Mn3FePd4 (P4/mmm) by TASK (remark: not the ground state) -> density of states within about 0.2 eV of the Fermi level 0.434 states/eV per atom, spin polarisation near the Fermi level -52.58 %, largest spin moment on one atom 4.249 μB
InGaSb2 (P4/mmm), +3% uniaxial strain along [110], other dimensions held by r2SCAN meta-GGA -> density of states within about 0.2 eV of the Fermi level 0.576 states/eV per atom, mean Fermi velocity 8.520 10⁵ m/s, energy relative to the unstrained cell 7.873 meV/atom, uniaxial stress, positive in tension 2.820 GPa